Calculated properties

ScAgCuIn in F-43m, +1% biaxial strain in the (001) plane / r2SCAN+SOC / electronic density of states near the Fermi level (within about 0.2 eV) 0.360 states/eV per atom / average electron speed at the Fermi level 6.176 10⁵ m/s / strain energy E_s 0.898 meV per atom / average in-plane stress (tensile positive) 0.777 GPa
CuZnAs in #186 / PBEsol / incompressibility 82 GPa
ZrNbCSi in #164, same cell size and shape as ZrNbCGe / r2SCAN / average nearest-neighbor distance 2.386 angstrom / average Si-site bond length (6 nearest neighbors) 2.787 angstrom
HfCr2N in #129 / HSE06 / lowest Γ-point phonon frequency excluding acoustic modes (imaginary reported as negative) 43.44 1/cm
RbHS in #107 / r2SCAN / mass per unit volume 2.270 g/cc / average nearest-neighbor distance 1.907 angstrom / length of lattice vector a 4.762 angstrom / cell parameter along the c axis 7.647 angstrom / average Rb-site bond length (10 nearest neighbors) 3.379 angstrom
Cu2ZnSnSe4 in P-42m / MACE-MPA-0 (machine-learned potential) / highest zone-center phonon frequency of the computed cell 202.7 1/cm
ScMnAsO in P4/nmm, -0.5% biaxial strain in the (001) plane / r2SCAN / length of lattice vector a 3.790 angstrom / cell parameter along the c axis 8.534 angstrom / mass per unit volume 5.170 g/cc / average nearest-neighbor distance 2.300 angstrom / minimum first-shell distance around As 2.485 angstrom / distance from As to its farthest first-shell neighbor 2.485 angstrom
CsGeSeS2 in #1 / PBEsol (remark: doubtful) / conduction-band effective mass 0.69 mₑ